Q: What does DD-PBE0 on HSE06 geometries give for Y_Al-Zr_Al in sapphire (Al2O3) (charge 0, spin 1/2, about C3 symmetry, nucleus: Al with 6 O at 1.82 to 1.99 Å, 2.91 Å from the atom with the most spin, mean of 3 alike) (remark: the isotropic part lacks core polarization)?
A: The ²⁷Al Fermi contact coupling A_iso is 4.88 MHz and the b(²⁷Al) = (A_∥ − A_iso)/2 is 0.49 MHz.

Q: What does r2SCAN on HSE06 geometries give for S_N-Sc_Al in w-AlN (charge 0, spin 1/2, about Cs symmetry, nucleus: Al with 4 N at 1.85 to 1.95 Å, 2.81 Å from the atom with the most spin) (remark: rough, as it's sensitive to the k-mesh; the isotropic part lacks core polarization)?
A: The ²⁷Al Fermi contact coupling A_iso is 5.50 MHz and the b(²⁷Al) = (A_∥ − A_iso)/2 is 0.57 MHz.